Calculated properties

Calculations on Sb substituting for Sn (site 2 of 2) in TaPd12Sn3 (P4/mmm) (1 in 6) with r²SCAN+SOC (remark: doubtful: it includes the strain energy of another functional's geometry) yield a ΔE_sub of 0.64 eV. Calculations on substitutional cadmium on the gallium site in Ga4GeSb2Te (No. 121) (1 in 16) with GGA-PBEsol yield a ΔE_sub of 0.60 eV. With PET-MAD-S 1.6+D3(BJ) (machine-learned potential), we obtain for substitutional arsenic on the phosphorus site in IrPTe (No. 61) (1 in 8) a ΔE_sub of 0.33 eV. With LDA, we obtain for Si substituting for Al (next to 8 Al, 2 Sc and 2 Ti) in ScTiAl6 (P4/mmm) (1 in 24) (remark: doubtful: it includes the strain energy of another functional's geometry) a ΔE_sub of 0.32 eV. With GGA-PBEsol, we obtain for Sc substituting for Ti in ZrTi4 (C2/m) (1 in 24) a ΔE_sub of 0.22 eV. With GGA-PBEsol, we obtain for substitutional bismuth on the manganese site in WZn2MnO6 (No. 146) (1 in 4) (remark: not the ground state) a ΔE_sub of 2.08 eV. With r²SCAN+SOC, we obtain for substitutional indium on the tin site in SnV3 (No. 123) (1 in 8) (remark: doubtful: it includes the strain energy of another functional's geometry) a ΔE_sub of 0.52 eV. With PET-OMat-S (machine-learned potential), we obtain for substitutional sulfur on the phosphorus site in Ir8BaP4 (No. 2) (1 in 8) a ΔE_sub of 1.22 eV. Calculations on Co substituting for Au (site 2 of 3) in La2Au4AgGa3 (C222) (1 in 12) with r²SCAN+rVV10 yield a ΔE_sub of 0.80 eV. With HSE, we obtain for substitutional selenium on the oxygen site in pyrite-type ruthenium dioxide (1 in 32) a ΔE_sub of 3.23 eV. With GGA-PBEsol, we obtain for substitutional palladium on the germanium site in BGO (bismuth germanate) (1 in 6) a ΔE_sub of 6.36 eV. Calculations on substitutional copper on the magnesium site (site 3 of 3) in AlPt3Mg2 (No. 65) (1 in 12) with r²SCAN yield a ΔE_sub of 1.07 eV. Calculations on Hg substituting for Cu in CaCu2O4 (Pmna) (1 in 8) with HSE (remark: doubtful: two programs disagree under PBEsol) yield a ΔE_sub of 2.11 eV. Calculations on substitutional tin on the germanium site in GeSi11 (No. 21) (1 in 4) with optB88-vdW (remark: doubtful: it includes the strain energy of another functional's geometry) yield a ΔE_sub of 0.60 eV. With rVV10, we obtain for substitutional germanium on the tellurium site in tetradymite-type Sb2SeTe2 (1 in 14) a ΔE_sub of 1.34 eV. Calculations on Li substituting for Ag (site 1 of 3) in Sr2Ag4SnGe3 (C222) (1 in 12) with r²SCAN yield a ΔE_sub of -0.39 eV. Calculations on substitutional germanium on the aluminum site in Al2Ca3Si2 (No. 12) (1 in 10) with GGA-PBEsol yield a ΔE_sub of -0.42 eV. With r²SCAN, we obtain for Ta substituting for Fe in L10 NiFe (P4/mmm) (1 in 16) a ΔE_sub of 0.09 eV. With PET-MAD-S 1.6 (machine-learned potential), we obtain for substitutional platinum on the niobium site in A15 AuNb3 (1 in 24) a ΔE_sub of -0.77 eV. With GGA-PBEsol, we obtain for substitutional iron on the gallium site in GaAg2GeTe4 (No. 82) (1 in 4) a ΔE_sub of 0.59 eV. Calculations on substitutional cobalt on the rhodium site in Sn2RhIrMg4 (No. 187) (1 in 4) with GGA-PBEsol yield a ΔE_sub of 1.30 eV. Calculations on W substituting for Sc in Sc2C (P-3m1) (1 in 18) with HSE yield a ΔE_sub of 1.45 eV. Calculations on substitutional calcium on the strontium site (next to 6 Au and 12 Pd) in Au5Pd5Sr2 (No. 47) (1 in 4) with r²SCAN+SOC (remark: doubtful: it includes the strain energy of another functional's geometry) yield a ΔE_sub of 0.24 eV. Calculations on substitutional lead on the phosphorus site (site 5 of 7) in Ag3P11 (No. 8) (1 in 22) with MACE-MPA-0 (machine-learned potential) yield a ΔE_sub of 0.74 eV. With MACE-MPA-0 (machine-learned potential), we obtain for Zr substituting for Cr in C11b Cr2Al (I4/mmm) (1 in 18) a ΔE_sub of 1.53 eV. Calculations on substitutional tungsten on the cadmium site in cadmium diarsenide (No. 98) (1 in 8) with r²SCAN yield a ΔE_sub of 3.75 eV. Calculations on substitutional lead on the bismuth site in BiPt2Se3 (No. 166) (1 in 4) with rVV10 yield a ΔE_sub of -0.36 eV. With r²SCAN, we obtain for Mg substituting for Na in juangodoyite Na2CuC2O6 (P21/c) (1 in 8) (remark: doubtful: it includes the strain energy of another functional's geometry) a ΔE_sub of -1.03 eV. With PET-OMat-S+D3(BJ) (machine-learned potential), we obtain for substitutional tin on the indium site (site 2 of 2) in Al3GaIn2As6 (No. 156) (1 in 8) a ΔE_sub of 0.41 eV. Calculations on substitutional arsenic on the germanium site (next to 2 Ge and 6 Sc) in scandium digermanide (No. 63) (1 in 36) with r²SCAN yield a ΔE_sub of -0.63 eV. Calculations on Te substituting for Cl in Cs2NbClI5 (I4mm) (1 in 4) with WC (remark: doubtful: it includes the strain energy of another functional's geometry) yield a ΔE_sub of 1.67 eV. Calculations on substitutional platinum on the palladium site (site 2 of 5) in Sn3AuPd12 (No. 123) (1 in 24) with GGA-PBEsol yield a ΔE_sub of 0.14 eV.